DFT results

With PBEsol, we obtain for Al$_{2}$GaN$_{2}$As (space group P3m1) a formation energy from the elements of -0.64 eV per atom.
With rSCAN, we obtain for CaMgSeS (space group Amm2) (uniaxial [010] strain of -3.6%) a strain energy per atom of 7.041 meV/atom and a uniaxial stress σ (positive in tension) of -2.624 GPa.